Calculated properties

Task: estimate the GGA-PBEsol result for S replacing Ru at the Σ9 (221) symmetric tilt boundary about [11̄0] in CsCl-type RuAl (one impurity atom per 0.80 nm²) (remark: not checked against measurements; the solute relaxes over 1 Å off that site).
Answer: E_seg,min (from a substitutional site in bulk RuAl, negative if bound) -1.75 eV

Task: estimate the rev-vdW-DF2//r²SCAN+rVV10 result for the reaction O-Hf(NEtMe)3* + H2Se → O-Hf(NEtMe)2(SeH)* + HNEtMe (co-reactant's ligand exchange; following O-H* + Hf(NEtMe)4 → O-Hf(NEtMe)3* + HNEtMe; the grafted Hf is bonded to one O and one OH of the surface) on hydroxylated (101) surface of α-cristobalite SiO₂, 4.9 OH nm⁻², all single silanols (periodic surface cell, 1.63 nm²) (remark: r2SCAN+rVV10 missed its lab check on barriers; a lower path may exist; includes a rearrangement after desorption).
Answer: maximum uphill energy along the full pathway through desorption, from any state to any later one 0.60 eV

Q: What does RPBE on rescaled r²SCAN geometries give for a freestanding [111]-oriented nanowire, 0.42 nm in diameter, of Mo₃Al (Pm3̄n) (wire stoichiometry Al₂Mo₆, 8 atoms in the 1D unit cell) (remark: not checked against measurements; partly reconstructed from the ideal cut)?
A: The excess energy with respect to bulk at 0 K is 2.239 eV atom⁻¹ and the surface excess energy based on nominal area at 0 K is 2.47 J m⁻².

Q: What does r²SCAN+rVV10 give for a Pca2_1 HfO₂ (100) slab in vacuum (2 cation layers) (polar axis: c, adsorbates: none) (remark: not checked against measurements; the film left that phase as it relaxed, and what it became depends on the search)?
A: The excess stress per surface in the direction of the 5.01 Å cell edge (positive values tensile) is 0.65 N/m, the surface excess stress per side of the slab, at right angles to the 5.01 Å cell axis (negative if compressive) is 0.81 N/m and the excess shear stress abs(σ12) per slab surface (axis 1 along the 5.01 Å lattice vector) is 5.59 N/m.